First-principles data

r2SCAN gives ZnGa₆Al (P4/mmm, no. 123) (under 10 GPa pressure) a density of states N(E) averaged over approximately EF ± 0.2 eV of 0.365 states/eV per atom.

HSE06 predicts that A15-type V₃Ge has a density of states N(E) averaged over approximately EF ± 0.2 eV of 0.886 states/eV per atom.

r2SCAN gives WPd₆Ga (P4/mmm, no. 123) ((100)-plane biaxial strain: -2%) a density of states N(E) averaged over approximately EF ± 0.2 eV of 0.645 states/eV per atom, a strain energy of 10.57 meV atom⁻¹ and a mean in-plane stress (negative in compression) of -5.953 GPa.

PBEsol gives AuAg₂Bi₄ (C2/m, no. 12) a density of states N(E) averaged over approximately EF ± 0.2 eV of 0.397 states/eV per atom, an arithmetic mean of the Voigt and Reuss shear moduli of 13.74 GPa, a Hill Young's modulus EH of 38.75 GPa, a Poisson's ratio (Hill) of 0.410, a polycrystalline longitudinal elastic wave velocity vl of 2.779 km/s and an aggregate shear-wave velocity VS of 1.087 km/s.

r2SCAN+rVV10 predicts that TaNbZn6 (P4/mmm) has a density of states N(E) averaged over approximately EF ± 0.2 eV of 0.317 states/eV per atom.

LAK gives AlPd3 (Pm-3m) a density of states N(E) averaged over approximately EF ± 0.2 eV of 0.750 states/eV per atom and a ⟨vF⟩ of 3.665 10⁵ m/s.

r2SCAN predicts that UIr2 (Fd-3m) has a density of states N(E) averaged over approximately EF ± 0.2 eV of 1.299 states/eV per atom, a spin polarisation near the Fermi level of 28.56 % and a largest local magnetic moment (spin contribution) of 2.076 Bohr magnetons.

r2SCAN+rVV10 predicts that TiSn₂Se₆ (R3̄, no. 148) (same cell size and shape as TiSn₂S₆) has a density of states N(E) averaged over approximately EF ± 0.2 eV of 0.199 states/eV per atom.

OFR2 predicts that Nb₅C₄N (R3̄m, no. 166) has a density of states N(E) averaged over approximately EF ± 0.2 eV of 0.391 states/eV per atom.

PBEsol+SOC gives SrFe₂Se₆ (P3̄1m, no. 162) (under 1 GPa pressure) (remark: doubtful: the cells may differ in a second way, such as a distortion that only some of them made, so their differences needn't come from the stated change) a density of states N(E) averaged over approximately EF ± 0.2 eV of 0.756 states/eV per atom, a largest local magnetic moment (spin contribution) of 1.478 Bohr magnetons and a largest single-atom μ_orb (magnitude) of 0.085 Bohr magnetons.

PBEsol+SOC predicts that Ba₂PdNiSb₂ (P6̄m2, no. 187) has a density of states N(E) averaged over approximately EF ± 0.2 eV of 0.898 states/eV per atom, a largest local magnetic moment (spin contribution) of 0.187 Bohr magnetons and a largest single-atom μ_orb (magnitude) of 0.026 Bohr magnetons.

r2SCAN predicts that TaCo₂Al₃ (P4/mmm, no. 123) has a density of states N(E) averaged over approximately EF ± 0.2 eV of 0.453 states/eV per atom, an arithmetic mean of the Voigt and Reuss shear moduli of 117.2 GPa, a Hill Young's modulus EH of 290.2 GPa, a C11 of 343.4 GPa, a C12 of 101.0 GPa and a C13 of 126.3 GPa.

rev-vdW-DF2 gives Re₂MoTe₆ (P6̄m2, no. 187) a density of states N(E) averaged over approximately EF ± 0.2 eV of 0.790 states/eV per atom.

PBEsol gives BaRu₂SbP (I4mm, no. 107) (same cell size and shape as BaRu₂AsP) a density of states N(E) averaged over approximately EF ± 0.2 eV of 0.396 states/eV per atom, an arithmetic mean of the Voigt and Reuss shear moduli of 49.89 GPa, a Hill Young's modulus EH of 129.7 GPa, a C11 of 205.7 GPa, a C12 of 115.2 GPa and a C13 of 90.59 GPa.

r2SCAN predicts that Cd₅Cu (Cmmm, no. 65) (remark: doubtful: the k-mesh, or the interpolation on it, may be too coarse) has a density of states N(E) averaged over approximately EF ± 0.2 eV of 0.343 states/eV per atom.

r2SCAN gives TiS (P6̄m2, no. 187) (under 4 GPa pressure) a density of states N(E) averaged over approximately EF ± 0.2 eV of 0.155 states/eV per atom and a ⟨vF⟩ of 2.532 10⁵ m/s.